r²SCAN gives Zr₂ReCo₃ (C2/m, no. 12) a largest site-resolved magnetic moment of 1.54 Bohr magnetons, a volume magnetization μ_0M of 0.20 T, an absolute DOS spin polarization at E_F of 7 % and an energy gain of the FM state over the most stable alternative spin configuration of -5 meV per magnetic atom.
r²SCAN predicts that TiCrB (P-62m, no. 189) has a largest site-resolved magnetic moment of 1.57 Bohr magnetons, a volume magnetization μ_0M of 0.51 T, an absolute DOS spin polarization at E_F of 9 % and an energy gain of the FM state over the most stable alternative spin configuration of 50 meV per magnetic atom.
r²SCAN predicts that Gd₂Ru₃Ge₅ (Ibam, no. 72) has a largest site-resolved magnetic moment of 7.06 Bohr magnetons, a volume magnetization μ_0M of 0.00 T, an absolute DOS spin polarization at E_F of 0.0 % and an energy gain of the FM state over the most stable alternative spin configuration of -8 meV per magnetic atom.
r²SCAN predicts that LaGdAu (Pnma, no. 62) has a largest site-resolved magnetic moment of 7.19 Bohr magnetons, a volume magnetization μ_0M of 0.00 T, an absolute DOS spin polarization at E_F of 0.0 % and an energy gain of the FM state over the most stable alternative spin configuration of -33 meV per magnetic atom.
r²SCAN gives EuSO₄ (P2₁/c, no. 14) (remark: the magnetic order is undecided) a largest site-resolved magnetic moment of 6.80 Bohr magnetons, a volume magnetization μ_0M of 1.03 T and an energy gain of the FM state over the most stable alternative spin configuration of 0.0 meV per magnetic atom.
r²SCAN predicts that θ-Fe₃C has a largest site-resolved magnetic moment of 2.04 Bohr magnetons and a volume magnetization μ_0M of 1.76 T. Measurements on it find a saturation magnetisation of 1.24 T (cementite).
r²SCAN predicts that TiMnPt2 (Fm-3m) (remark: the magnetic order is undecided) has a largest site-resolved magnetic moment of 4.13 Bohr magnetons, a volume magnetization μ_0M of 0.00 T, an absolute DOS spin polarization at E_F of 0.0 % and an energy gain of the FM state over the most stable alternative spin configuration of -4 meV per magnetic atom.
r²SCAN predicts that Fe5Rh2Ga (I-4m2) has a largest site-resolved magnetic moment of 3.07 Bohr magnetons, a volume magnetization μ_0M of 1.74 T, an absolute DOS spin polarization at E_F of 31 % and an energy gain of the FM state over the most stable alternative spin configuration of 59.9 meV per magnetic atom.
r²SCAN gives V₂MoZn (Fm-3m, no. 225) a largest site-resolved magnetic moment of 1.68 Bohr magnetons, a volume magnetization μ_0M of 0.00 T, an absolute DOS spin polarization at E_F of 0.0 % and an energy gain of the FM state over the most stable alternative spin configuration of -133 meV per magnetic atom.
r²SCAN gives AmCmO₃ (P3m1, no. 156) a largest site-resolved magnetic moment of 6.29 Bohr magnetons, a volume magnetization μ_0M of 0.00 T and an energy gain of the FM state over the most stable alternative spin configuration of -14 meV per magnetic atom.
r²SCAN gives NaLaSb (P4/nmm, no. 129) (remark: the magnetic order is undecided) a largest site-resolved magnetic moment of 0.17 Bohr magnetons, a volume magnetization μ_0M of 0.00 T, an absolute DOS spin polarization at E_F of 0.0 % and an energy gain of the FM state over the most stable alternative spin configuration of -3 meV per magnetic atom.
r²SCAN+U gives MgCoFe₄O₈ (R3m, no. 160) a largest site-resolved magnetic moment of 3.95 Bohr magnetons, a volume magnetization μ_0M of 0.55 T and an energy gain of the FM state over the most stable alternative spin configuration of -159 meV per magnetic atom.
r²SCAN+U gives Cr₃O₄ (I4₁/amd, no. 141) a largest site-resolved magnetic moment of 3.02 Bohr magnetons, a volume magnetization μ_0M of 0.00 T and an energy gain of the FM state over the most stable alternative spin configuration of -25 meV per magnetic atom.
r²SCAN gives ordered EuCd₀.₅Zn₀.₅ (Fm-3m, no. 225) a largest site-resolved magnetic moment of 6.93 Bohr magnetons, a volume magnetization μ_0M of 0.00 T, an absolute DOS spin polarization at E_F of 0.0 % and an energy gain of the FM state over the most stable alternative spin configuration of -60.6 meV per magnetic atom.
r²SCAN+U gives RbFeF₄ (Pbcn, no. 60) a largest site-resolved magnetic moment of 4.03 Bohr magnetons, a volume magnetization μ_0M of 0.00 T and an energy gain of the FM state over the most stable alternative spin configuration of -84.3 meV per magnetic atom.
r²SCAN+rVV10 gives FeAlO₂(OH)₂ (Pm, no. 6) a largest site-resolved magnetic moment of 3.83 Bohr magnetons, a volume magnetization μ_0M of 0.00 T and an energy gain of the FM state over the most stable alternative spin configuration of -53 meV per magnetic atom.
r²SCAN+U+rVV10 predicts that VI₂ (Pnnm, no. 58) has a largest site-resolved magnetic moment of 2.69 Bohr magnetons, a volume magnetization μ_0M of 0.37 T and an energy gain of the FM state over the most stable alternative spin configuration of 4.4 meV per magnetic atom.
r²SCAN+U gives Ba₄Co₂Sc₂O₁₁ (Cm, no. 8) a largest site-resolved magnetic moment of 2.93 Bohr magnetons, a volume magnetization μ_0M of 0.00 T and an energy gain of the FM state over the most stable alternative spin configuration of -8.1 meV per magnetic atom.
r²SCAN gives SrLaMgRuO6 (P21/m) a largest site-resolved magnetic moment of 1.52 Bohr magnetons, a volume magnetization μ_0M of 0.00 T and an energy gain of the FM state over the most stable alternative spin configuration of -35 meV per magnetic atom.
r²SCAN predicts that KBeSi (P-6m2, no. 187) has a largest site-resolved magnetic moment of 0.08 Bohr magnetons, a volume magnetization μ_0M of 0.06 T, an absolute DOS spin polarization at E_F of 20 % and an energy gain of the FM state over the most stable alternative spin configuration of 6.8 meV per magnetic atom.
r²SCAN predicts that Mn₂FeO₄ (C2/c, no. 15) has a largest site-resolved magnetic moment of 3.83 Bohr magnetons, a volume magnetization μ_0M of 0.00 T and an energy gain of the FM state over the most stable alternative spin configuration of -171 meV per magnetic atom. In the lab, Mn2FeO4 (spinel) shows a saturation moment per atom of 0.221 μB.
r²SCAN gives stannite Cu₂MnSnSe₄ (I-42m, no. 121) a largest site-resolved magnetic moment of 4.26 Bohr magnetons and a volume magnetization μ_0M of 0.00 T.
r²SCAN gives CuPtO₂ (I4₁22, no. 98) a largest site-resolved magnetic moment of 0.59 Bohr magnetons, a volume magnetization μ_0M of 0.00 T and an energy gain of the FM state over the most stable alternative spin configuration of -21.2 meV per magnetic atom.
r²SCAN predicts that BaYb₄O₅ (R-3m, no. 166) has a largest site-resolved magnetic moment of 0.24 Bohr magnetons, a volume magnetization μ_0M of 0.05 T, an absolute DOS spin polarization at E_F of 89 % and an energy gain of the FM state over the most stable alternative spin configuration of 2 meV per magnetic atom.
GGA-PBE predicts that Na₂MnFeH₆ (P-3m1, no. 164) has a largest site-resolved magnetic moment of 3.40 Bohr magnetons, a volume magnetization μ_0M of 0.00 T and an energy gain of the FM state over the most stable alternative spin configuration of -2.8 meV per magnetic atom.
r²SCAN predicts that CeMg2Si2 (P4/mmm) has a largest site-resolved magnetic moment of 0.91 Bohr magnetons, a volume magnetization μ_0M of 0.00 T, an absolute DOS spin polarization at E_F of 0.0 % and an energy gain of the FM state over the most stable alternative spin configuration of -13 meV per magnetic atom.
r²SCAN gives Mn₂ScO₅ (Cmcm, no. 63) a largest site-resolved magnetic moment of 2.88 Bohr magnetons, a volume magnetization μ_0M of 0.00 T, an absolute DOS spin polarization at E_F of 0.0 % and an energy gain of the FM state over the most stable alternative spin configuration of -41 meV per magnetic atom.
r²SCAN+U predicts that FeCr₂O₇ (P1, no. 1) has a largest site-resolved magnetic moment of 3.85 Bohr magnetons, a volume magnetization μ_0M of 0.31 T, an absolute DOS spin polarization at E_F of 100 % and an energy gain of the FM state over the most stable alternative spin configuration of 20 meV per magnetic atom.
r²SCAN predicts that MgMn4CoNi4 (P4/m) has a largest site-resolved magnetic moment of 3.57 Bohr magnetons, a volume magnetization μ_0M of 1.78 T and an absolute DOS spin polarization at E_F of 99 %.
r²SCAN predicts that Li8Fe3N6 (Ibam) has a largest site-resolved magnetic moment of 3.03 Bohr magnetons, a volume magnetization μ_0M of 0.07 T, an absolute DOS spin polarization at E_F of 3 % and an energy gain of the FM state over the most stable alternative spin configuration of -484.3 meV per magnetic atom.
GGA-PBE predicts that AcPuSn (I4/mmm, no. 139) has a largest site-resolved magnetic moment of 5.50 Bohr magnetons, a volume magnetization μ_0M of 0.72 T, an absolute DOS spin polarization at E_F of 55 % and an energy gain of the FM state over the most stable alternative spin configuration of 6 meV per magnetic atom.
r²SCAN+U gives MnSbF₇ (Cmcm, no. 63) a largest site-resolved magnetic moment of 4.02 Bohr magnetons, a volume magnetization μ_0M of 0.00 T and an energy gain of the FM state over the most stable alternative spin configuration of -3.5 meV per magnetic atom.